| compound | symmetry | system | method | remark | result |
|---|---|---|---|---|---|
| Ta7Mo | P-1 | neutral Ta-on-Mo antisite, 32-atom cell, Ta-rich | HSE06 | doubtful: it includes the strain energy of another functional's geometry | formation energy E_f -0.1 eV |
| Mg3RhAl3Si2 | No. 189 | - | optB88-vdW | doubtful: it includes the strain energy of another functional's geometry | formation enthalpy -0.3 eV/atom |
| Hf2Rh2Au | P4/mbm | (100) surface, 7.4 Å film | PET-OMat-S (machine-learned potential) | - | surface energy γ 1.7 J/m² |
| Mg3Ag4Al | No. 166 | Zn atom occupying an Al lattice site, site fraction 1/4 | MACE-MPA-0 (machine-learned potential) | - | substitution energy E_sub 0.1 eV |
| SrRh2 | P63/mmc | - | MACE-MPA-0 (machine-learned potential) | - | average volume per atom 20 Å3/atom |
| CrNi4 (110) surface | No. 87 | 7.8-Å-thick slab | r²SCAN | - | surface energy γ 2.9 J/m² |
| Hf2NbC3 (001) surface | No. 139 | 13.6-Å-thick slab | MVS | - | work function φ 3.4 eV |
| BaYb2NiO5 | - | (100) thin film, roughly 7 Å in thickness, outermost Ni sites occupied by Pt | r²SCAN | doubtful; 4f levels left out | EA 2.2 eV |
| ordered SnSi1.5Ge1.5C (100) surface | No. 119 | 5.6-Å-thick slab | HSE06 | - | N(E) within ~0.2 eV of EF 0.328 states/eV per atom |
| Zr2TaMoC4 | No. 1 | Sc atom occupying a Ta lattice site, site fraction 1/4 | BLYP | doubtful: it includes the strain energy of another functional's geometry | substitution energy E_sub -0.7 eV |
| BaCd | - | (110) thin film, roughly 9 Å in thickness, outermost Ba sites occupied by Ca | LDA | - | calculated band gap Eg 0.0 eV |
| KAuCdS2 | No. 13 | - | r²SCAN+rVV10 | - | electron effective mass 0.42 mₑ |
| Ti3Al | P63/mmc | W substituting for Ti, 1 in 18 | MS0 | - | calculated gap between the highest occupied and lowest unoccupied levels 0.000 eV |
| ordered Zn0.375Hg0.625Se0.5Te0.5 | No. 8 | - | PBEsol | - | average volume per atom 29 Å3/atom |
| InNiSn | No. 216 | neutral Sn on the In site, 24-atom cell, chemical potentials of the pure elements | rMS-RPBEl | - | formation energy E_f -0.1 eV |
| ordered Sn0.5Ge2.5C | No. 8 | Si atom occupying a C lattice site (next to 2 Ge and 2 Sn), site fraction 1/8 | PBEsol | doubtful: it relaxed to a cell whose proportions differ from the given one's by over 8% | substitution energy E_sub -0.8 eV |